Simulation summary

1. Mg2Ag5Ga2 (C2/c, #15): r²SCAN states at the Fermi level 0.27 per eV per atom
2. YCuGa (C2/m, #12): r²SCAN states at the Fermi level 0.46 per eV per atom
3. YPd6O8 (Fm-3m, #225): r²SCAN states at the Fermi level 0.63 per eV per atom
4. NbMoIrPt (Pmmm): r²SCAN states at the Fermi level 0.47 per eV per atom
5. Sr5MgGa4 (P4/mmm, #123): r²SCAN states at the Fermi level 0.58 per eV per atom
6. La2Mg17 (P6_3/mmc, #194): r²SCAN states at the Fermi level 0.43 per eV per atom
7. MnPd14Bi (P4/mmm): r²SCAN states at the Fermi level 1.04 per eV per atom
8. K2Th2PuTe6 (C2/m, #12): r2SCAN+rVV10 states at the Fermi level 0.48 per eV per atom
9. Mg4Ag3Al (P4/mmm): r²SCAN states at the Fermi level 0.28 per eV per atom
10. Ba2Zn6Si3 (P-62m, #189): r²SCAN states at the Fermi level 0.24 per eV per atom
11. LaNi2Al2 (P4/nmm): r²SCAN states at the Fermi level 0.75 per eV per atom
12. MoNiGa (Imma, #74): r²SCAN states at the Fermi level 0.55 per eV per atom